Calculated properties

## Y2TaSbO8 in P2
DFT-PBE results
ΔE_mix vs. P2/c YTaO4 and P2/c YSbO4: -1.022 meV atom⁻¹